First-principles data

| Formula | Symmetry | Theory | HSE06 diffusion barrier for interstitial copper along the most favourable path [eV] |
|---|---|---|---|
| Ga3AlN4 | Pm | HSE06 (on a learned potential's structures, which DFT didn't relax again where its forces were small, with any size correction from that potential's own relaxations, and in HSE06's lattice) | 0.742 |